According to PET-OMat-S (machine-learned potential), Hf₂ZrTiWN₅ (Imm2) has an average volume per atom of 11.1 Å3/atom.

According to PET-OMAD-S (machine-learned potential), CsRbW₄O₁₂ (F4̄3m) has an average volume per atom of 15.4 Å3/atom.